Computed values

Formula  Symmetry  Case  Method  Workfunction [eV]
tetragonal C₂Hf₂N₃Zr₃(1 1 0) surface  I4/mmm, no. 139  9.2 Å film  r2SCAN+SOC  2.54